r²SCAN+rVV10 gives C2/m As<sub>2</sub>Te<sub>3</sub>(100) on an Imma MgB<sub>7</sub>(001) substrate a work of separation of 1.62 J/m2, a minimum interfacial distance of 2.06 Å and an interfacial dipole of 0.280 eV.